Simulation summary

| formula | case | method | remark | mean absolute ¹⁷O quadrupolar coupling constant C_Q over all sites [MHz] | mean abs(C_Q) of ¹⁷O (55 sites, O–metal CN = 3) [MHz] | mean abs(C_Q) of ¹⁷O (33 sites, O–metal CN = 4) [MHz] |
|---|---|---|---|---|---|---|
| amorphous oxide of Ga and Zn in the atomic ratio 1:1 | 90 O atoms, defect-free, quenched sample 1 | r²SCAN | such values missed their lab check; a learned potential made the glass | 4.22 | 5.08 | 2.77 |